Calculated properties

compound, space group, case, theory, remark, result
amorphous HfO2 on amorphous SiO2, -, added Ti atom (bonded to 6 O at 1.78 to 2.27 Å; 0.4 Å into the amorphous HfO2 from the interface) at Ti on Hf's site (charge 0; 0.4 Å into the amorphous HfO2 from the interface) in a stack, DFT-HSE06, one small model of the interface, ground-state IAO charge of Ti 1.59 e
amorphous ternary oxide containing indium and gallium in a mole ratio of 1 to 1, -, "O atom (bonded to 1 In and 2 Ga at 1.83 to 2.11 Å), defect-free, quenched sample 4", DFT-r2SCAN, such values missed their lab check; a learned potential made the glass, nuclear quadrupole coupling constant C_Q of ¹⁷O 2.87 MHz; electric field gradient asymmetry parameter 0.58
reaction C6H6* → cyclo[CCHCHCHCHCH]* + H* on Si-terminated tetragonal WSi2(112), -, -, harmonic transition-state theory on optB88-vdW//rev-vdW-DF2, the same calculation in rev-vdW-DF2 missed its lab check on barriers, "log10 of the forward rate constant in s⁻¹ at 200 °C 1.2; log10 of the forward rate constant in s⁻¹ at 300 °C 3.6; log10 of the forward rate constant in s⁻¹ at 400 °C 5.2; 300 °C reverse rate constant per site at unit coverages, log10(k/s⁻¹) -1.8; reactive sticking coefficient at 300 °C (log10) -5.3"
fcc Pt, -, "C_i, in the lowest form on its migration path", RPBE, the same calculation in PBEsol missed its lab check, Ω_rel 11.8 Å^3
formation of AlI* and CH3CH(CH3)O* from Al(CH3CH(CH3)O)I* on the Al-terminated (110) facet of γ-phase TiAl, -, -, rev-vdW-DF2, this method missed its lab check, barrier height from the adsorbed reactant to the transition state 0.64 eV
amorphous In-Ga-Zn-O (In:Ga:Zn = 5:1:6), -, "H atom (neighbours Ga at 1.67 Å (which has 3 O), In at 1.87 Å (4 O); nearest O at 2.72 and 2.73 Å) at an O vacancy holding two H (charge +2; as one H on metal and a hydroxyl; the missing O was bonded to 2 In and 1 Ga; nearest metals Ga at 1.7 Å, In at 2.1 Å, Zn at 3.2 Å, In at 3.3 Å and Zn at 3.4 Å)", HSE06 on r²SCAN geometries, "such values missed their lab check, which had only other elements; a learned potential made the glass", ²H quadrupole coupling constant C_Q 0.072 MHz; electric field gradient asymmetry parameter 0.34
"As(OEt)3 adsorbed on hydroxylated α-Al2O3(0001), with 15.3 bridging OH per nm²", -, "coverage 0.73 per nm², intact", r²SCAN+rVV10, -, net QTAIM charge of the adsorbate 0.00 e; vacuum energy level shift on adsorption 0.04 eV
Ca3Al2Si2, Immm, "r2SCAN structure, axes a < b < c", DFT-HSE06, -, ballistic conductance per unit area across the (111) plane 0.252 ×10¹⁵ S/m²
gaseous YF3, -, -, PBE0-D3(BJ), -, Y-F bond length (central atom to ligand) 1.991 angstrom; IAO charge on the central Y 1.73 e; Bader charge of the central Y atom 2.34 e
"5-atom In cluster on Ru(0001), with a full layer of H in fcc hollows", -, lowest heaped or upright form, r²SCAN+rVV10, -, minimum In–In distance within the cluster 3.08 angstrom; nearest-neighbour distance to surface H 2.10 angstrom; total Bader charge of the cluster 1.69 e; total Hirshfeld spin moment of the cluster 0.0 μ_B; adhesion energy relative to the free cluster frozen in its supported geometry (positive = bound) 6.41 eV
non-crystalline HfO2, -, "one Kr atom, at one cell's lowest site, centred 1.94 Å from the nearest atom of the undisturbed glass, closest contact Kr to O 2.70 Å", r²SCAN on r²SCAN+rVV10 geometries, not checked against measurements; a learned potential made the glass; bonds of the glass change, E(host + dissolved gas) − E(host) − E(free gas) 2.66 eV
gaseous HfCl4(NCMe), -, NCMe: acetonitrile, PBE0-D3(BJ), -, Hf-Cl bond length (central atom to ligand) 2.338 angstrom; Hf-N bond length (central atom to ligand) 2.360 angstrom; IAO charge on the central Hf 1.22 e; Bader charge of the central Hf atom 2.49 e
gas-phase reaction Sn(NMe2)4 + NH3 → Sn(NH2)(NMe2)3 + HNMe2, -, -, ωB97M(2)//PBE0-D3(BJ), not checked against measurements, "molar enthalpy of reaction, Δ_rH_m, at 298 K 1.3 kJ/mol"
aqueous Si-N acid hydrolysis of Si(NH2)2F-NHSiH3 (SiN cluster model) with H3O⁺, -, "2 further explicit waters, etchant at 1 mol/L, an alternative to the lowest path found, associative path", ωB97M-V/SMD//B3LYP-D4, "this method missed its lab check; rough, as a constrained structure stands in for a saddle; ωB97M-V's Si-N barriers are far below those from measured etch rates", Gibbs free energy of activation ΔG‡ at 25 °C for the greatest climb from the reactants or any previously reached minimum 65.1 kJ/mol
gaseous Co(allyl)(CO), -, name: (allyl)(carbonyl)cobalt, B2GP-PLYP-D3(BJ)//ωB97X-D3(BJ), "the singlet is spin-contaminated, so the true gap is probably about twice this", S–T gap E_singlet − E_triplet (without ZPVE) 0.50 eV
Mo2 adsorbed on the α-cristobalite SiO2(101) surface with 4.9 Si-H groups per nm², -, "lowest form found, unreacted with the surface", DFT-PBEsol, the same calculation in r2SCAN+rVV10 missed its lab check; rests on an intact structure that is metastable against reacting with the surface, "energy gain per atom on clustering of isolated adatoms (positive if clustering is favourable) 2.36 eV; adatom detachment energy (one atom, final state an isolated adatom) 4.73 eV; energy per atom above the bulk-metal reference 4.63 eV; binding energy per atom relative to free atoms (positive = bound) 2.49 eV"
Mo(110) slab with a p(2×1) array of O adatoms in threefold-coordinated hollows (½ monolayer), -, "surface O atom (bonded to 3 Mo, and to Al of the adsorbate; 0.2 Å above the adsorbate-free surface's top heavy atom; one of 2 alike) beside reacted AlMe2Cl (split into CH3AlCl (on Mo and O) and CH3 (on Mo)), coverage 0.89 per nm²", r²SCAN on r²SCAN+rVV10 geometries, other products may be lower, "Bader atomic charge q(O) in the electronic ground state -1.35 e; QTAIM charge of O in the presence of the core hole, including the hole's charge -0.88 e"
(10-10) slab in vacuum with 6 cation layers cleaved from bulk wurtzite GaN (space group P6_3mc), -, bare, LDA on r²SCAN+rVV10 geometries, not checked against measurements, surface energy σ (mean of both faces) 1.9 J m⁻²; energy relative to bulk wurtzite (P63mc) 329.2 meV per cation; absolute difference in E_vac between the top and bottom surfaces 0.00 eV
the aqueous oxidation of the Si-H bond of Si(GeH3)F2-H (a cluster model of SiGe) by peracetic acid, -, "3 further explicit waters, etchant at 1 mol/L, multistep oxidation", PBE0-D3(BJ)/SMD//B3LYP-D4, this method missed its lab check, Gibbs free energy of activation ΔG‡ at 25 °C for the greatest climb from the reactants or any previously reached minimum 57.3 kJ/mol; log10 of the per-bond transition state theory rate in s⁻¹ at 25 °C in 1 M etchant 2.8
4H-SiC, P63mc, "vacancy of C next to a vacancy of C, 4H polytype, charge -1, spin 1/2, on the quasi-cubic site of C and the quasi-cubic site of C, about C1 symmetry, nucleus: C with 4 Si at 1.87 to 1.89 Å, 4.83 Å from the atom with the most spin", r²SCAN on HSE06 geometries, in a test radical the isotropic part was over 25% off the all-electron value, "isotropic HFCC for ¹³C 28.6 MHz; dipolar part of the ¹³C hyperfine interaction, (A∥ − A_iso)/2 3.73 MHz"
amorphous In-Zn oxide (In:Zn = 1:3), -, "O atom (neighbours Zn at 1.93 Å (which has 4 O), Zn at 1.96 Å (3 O), Zn at 1.98 Å (4 O), In at 2.18 Å (5 O); 2.78 Å from the defect) at interstitial H (charge 0; as H on metal; nearest metals Zn at 1.6 Å, Zn at 1.7 Å, Zn at 2.8 Å, In at 2.9 Å and Zn at 3.4 Å)", LAK on r²SCAN geometries, a learned potential made the glass; the structure isn't a minimum in HSE06; this form is never the stable one in HSE06, local s spin magnetization inside the PAW sphere 0.003 electrons; p spin population ρ_p inside the atom's PAW sphere 0.089 electrons
bare Cu(111), -, "reaction [C2H3O2]* + MoCl5 → Cl* + [C2H3O2]MoCl4* at a full inhibitor layer of acetic acid (bound by AcOH → C2H3O2* + ½ H2; 6.7 per nm²), 1.48 nm² cell", r²SCAN+rVV10, an unconfirmed saddle, QTAIM charge of the reacting Cu atom at the transition state 0.22 e; QTAIM charge of the reacting O atom at the transition state -1.23 e; QTAIM charge of the reacting Mo atom at the transition state 2.01 e; QTAIM charge of the reacting Cl atom at the transition state -0.48 e
rs-AlN with 4.17 cation% Ca and 4.17 cation% Si, -, "stress-free, one quasi-random Al44Ca2Si2N48 cell", DFT-PBEsol, the same calculation in r2SCAN+rVV10 missed its lab check, relative energy (wurtzite phase = 0) 250.5 meV per formula unit
gas-phase dissociative ionization e⁻ + CuCl(vtms) → CuCl + SiMe3(vinyl)⁺ + 2 e⁻, -, vtms: vinyltrimethylsilane, r²SCAN-D4//ωB97X-D3(BJ), not checked against measurements, thermodynamic threshold energy at 0 K 11.00 eV